r²SCAN run on SnSi3Ge4 (space group Cm) finished: mean distance from Ge to its 4 nearest neighbours = 2.463 Å
GGA-PBE run on GeSi2N4 (space group P21/m, no. 11) finished: mean distance from Ge to its 4 nearest neighbours = 1.844 Å
GGA-PBEsol run on SnGeSi4O12 (space group C2, no. 5) finished: mean distance from Ge to its 4 nearest neighbours = 1.741 Å, mean distance from Sn to its 4 nearest neighbours = 1.939 Å
GGA-PBE run on ordered Hf0.5Zr0.5Si0.5Ge0.5O4 (space group I-4m2, no. 119) (remark: doubtful) finished: mean distance from Ge to its 4 nearest neighbours = 1.766 Å
GGA-PBE run on Ni2CoSi3Ge3 (space group Imm2, no. 44) finished: mean distance from Ge to its 4 nearest neighbours = 2.409 Å
GGA-PBE run on Sn4GeCSi10 (space group Pm, no. 6) finished: mean distance from Ge to its 4 nearest neighbours = 2.539 Å, mean distance from C to its 4 nearest neighbours = 2.217 Å